DFT results

Formula & Symmetry & System & Functional & Specific surface energy [J/m2] \\
\hline
Ta2V2CN3 & P3m1 & (11-20) surface, 4.7 Å film & PET-OMat-S (machine-learned potential) & 1.31 \\